Hf6PtCd intermetallic in F4_132
functional: r²SCAN
modulus of rigidity: 58 GPa
Young's modulus E: 150 GPa

francium cesium sulfide FrCsS in Pnma
functional: rev-vdW-DF2
average volume per atom: 40.8 Å3/atom

WPtSi4 in Cmce
functional: r²SCAN
density: 9.10 g/cm3
energy relative to competing phases: 197 meV atom⁻¹
crystal binding energy relative to isolated atoms: 5.58 eV per atom
density of states at the Fermi energy: 0.19 per eV per atom

silver vanadium fluoride AgVF6 in Ia-3
functional: r²SCAN
density: 4.36 g/cm3
energy relative to competing phases: -55 meV atom⁻¹
crystal binding energy relative to isolated atoms: 4.13 eV per atom

ordered Hf0.25Zr0.75O2 in P-4m2
functional: HSE06
calculated VBM–CBM gap: 5.60 eV

NdHfGeTaO8 in C2
functional: r²SCAN
static dielectric constant κ: 17.8

zirconium telluride ZrTe2 in P6_3mc
functional: r²SCAN+rVV10
interlayer slip barrier per unit area: 1.35 meV/Å²
barrier height for layer gliding (at the higher-barrier gap where there are two): 3.76 meV/Å²

K2PbSnI2Cl4 in P2_1/c, (014) facet
functional: r²SCAN+rVV10
specific surface energy: 0.24 J m-2

Sr2ZnGe2OSe6 in P-42_1m
functional: r²SCAN+rVV10
density: 4.73 g/cm3
energy relative to competing phases: -6 meV atom⁻¹
crystal binding energy relative to isolated atoms: 4.04 eV per atom

rubidium gadolinium scandium oxide Rb5Gd2Sc3O10 in Cmcm, (100) facet
functional: r²SCAN+rVV10
specific surface energy: 1.00 J m-2

VGa2Al intermetallic in I-4m2
functional: r²SCAN+rVV10
net magnetic moment μ: 0.00 μB/atom

Fe5Al3 intermetallic in Cmmm, interstitial H (H(i))
functional: r²SCAN
remark: in a cell of 16 atoms
binding energy for single-H insertion: -0.37 eV
volume change on inserting one H atom: 1.4 Å³

TlYS2 in R-3m
functional: HSE06
calculated VBM–CBM gap: 2.05 eV

Os2TaAl intermetallic in Fm-3m
functional: RPA on RPBE's orbitals, for r²SCAN's lowest face
surface energy in the random phase approximation: 3.44 J m-2

lanthanum nickel osmium oxide La2NiOsO6 in P2_1/c
functional: r²SCAN
calculated VBM–CBM gap: 0.37 eV

Co2IrPd4 in Amm2
functional: r²SCAN
net magnetic moment μ: 0.93 μB/atom

strontium iridium thallium hydride SrIrTlH6 in F-43m, (551) facet
functional: r²SCAN
specific surface energy: 0.28 J m-2

RbKMgSnS4 in I222
functional: HSE06
calculated direct gap E_g^dir: 3.58 eV
calculated SOC-corrected band gap: 3.56 eV

La2HfZrTa2O12 in Pc
functional: r²SCAN
energy relative to competing phases: 2 meV atom⁻¹

zirconium tantalum carbide Zr3TaC4 in Pm-3m
functional: r²SCAN
bulk modulus K: 257 GPa

Na4Mg4GaAl3H24 in P-31c
functional: r²SCAN
density: 1.54 g/cm3
energy relative to competing phases: 30 meV atom⁻¹
crystal binding energy relative to isolated atoms: 2.43 eV per atom

ordered HfSb0.5As0.5 in Amm2
functional: r²SCAN
modulus of rigidity: 71 GPa
Young's modulus E: 177 GPa

strontium aluminum germanide Sr2Al2Ge3 in C2/m
functional: r²SCAN
ΔH_f: -0.53 eV per atom

InZr2SiS2 in P-3m1
functional: r²SCAN
density: 4.98 g/cm3
crystal binding energy relative to isolated atoms: 5.16 eV per atom
density of states at the Fermi energy: 0.268 per eV per atom

scandium titanium nitride ScTi5N4 in C2/m
functional: r²SCAN
average volume per atom: 11.7 Å3/atom

vanadium tungsten oxide V2W2O11 in P-1
functional: r²SCAN
ε_elec from r2SCAN: 5.74

Hf10SnO21 in P-1
functional: r²SCAN
average volume per atom: 11.9 Å3/atom

Cd(NH3)F2 in R3m
functional: r²SCAN
density: 4.06 g/cm3
energy relative to competing phases: 62 meV atom⁻¹
crystal binding energy relative to isolated atoms: 3.32 eV per atom

Ba3C11O2 in C2/m
functional: r²SCAN
density: 3.80 g/cm3
energy relative to competing phases: 6 meV atom⁻¹
crystal binding energy relative to isolated atoms: 6.72 eV per atom
density of states at the Fermi energy: 0.22 per eV per atom

ordered MgTe0.5Se0.5 in P-4m2
functional: HSE06 with spin-orbit coupling where it matters, averaged at 300 K, over all directions
HSE06 mean hole effective mass m_h*: 0.74 m0

lithium lanthanum osmium oxide Li2LaOs2O7 in Cmc2_1
functional: r²SCAN
largest atomic magnetic moment: 1.03 μB
magnetic polarization J: 0.00 T
energy change from FM to the most stable non-FM ordering: -83 meV per magnetic atom

CsY2Hf3N6 in P-3m1
functional: r²SCAN
modulus of rigidity: 94 GPa
Young's modulus E: 236 GPa